{"compound": "thortveitite (scandium disilicate)", "system": "(110) surface plane, 15.1 Å film", "method": "AM05", "remark": "doubtful: it includes the strain energy of another functional's geometry", "surface formation energy [J/m2]": 0.94}
{"compound": "CdI2-type palladium ditelluride", "system": "(10-10) surface plane, 7.1 Å film", "method": "DFT-PBEsol", "remark": "doubtful: it includes the strain energy of another functional's geometry", "surface formation energy [J/m2]": 0.48}
{"compound": "chalcopyrite MgSnAs2", "system": "(110) surface plane, 10.8 Å film", "method": "DFT-r2SCAN", "surface formation energy [J/m2]": 0.67}
{"compound": "lithium cuprate (Li2CuO2)", "space_group": "Immm", "system": "(010) surface plane, 7.2 Å film", "method": "DFT (LDA)", "surface formation energy [J/m2]": 0.77}
{"compound": "TiPtSi2 (titanium platinum silicide)", "space_group": "Pmn21", "system": "(100) surface plane, 4.0 Å film", "method": "MACE-MPA-0 (machine-learned potential)", "surface formation energy [J/m2]": 1.17}
{"compound": "HfZrH4", "space_group": "C2/m", "system": "(010) surface, 3.5 Å film", "method": "r2SCAN+rVV10", "remark": "doubtful: it includes the strain energy of another functional's geometry", "surface formation energy [J/m2]": 1.88}
{"compound": "CuAl3 intermetallic", "space_group": "C2/m", "system": "(010) surface plane, 9.8 Å film", "method": "PET-OMAD-S (machine-learned potential)", "surface formation energy [J/m2]": 1.14}
{"compound": "PdNiGeSi", "space_group": "Pmn21", "system": "(100) surface plane, 6.9 Å film", "method": "SevenNet-l3i5 (machine-learned potential)", "surface formation energy [J/m2]": 1.17}
{"compound": "α-iron", "system": "(111) surface plane, 12.1 Å film", "experimental value": "Fe (Im-3m): mean surface energy = 2.1 J/m² (generally measured just below the melting point)", "method": "MACE-MPA-0 (machine-learned potential)", "surface formation energy [J/m2]": 2.70}
{"compound": "HfZrCN", "space_group": "R3m", "system": "(11-20) surface plane, 9.7 Å film", "method": "MACE-MPA-0 (machine-learned potential)", "surface formation energy [J/m2]": 2.84}
{"compound": "BiCuSeO", "space_group": "P4/nmm", "system": "(100) surface plane, 9.7 Å film", "method": "WC", "remark": "doubtful: it includes the strain energy of another functional's geometry", "surface formation energy [J/m2]": 0.55}
{"compound": "lithium calcium silicate (Li2CaSiO4)", "space_group": "I-42m", "system": "(100) surface plane, 5.0 Å film", "method": "DFT (LDA)", "remark": "doubtful: it includes the strain energy of another functional's geometry", "surface formation energy [J/m2]": 1.34}